| formula | space group | system | method | hole mass (harmonic mean over directions) [m_e] | energy relative to the unstrained cell [meV/atom] | uniaxial stress, positive in tension [GPa] |
|---|---|---|---|---|---|---|
| GaAl2Sb3 | I-4m2 | +1% uniaxial strain along [001] | GGA-PBEsol | 0.117 | 0.491 | 0.555 |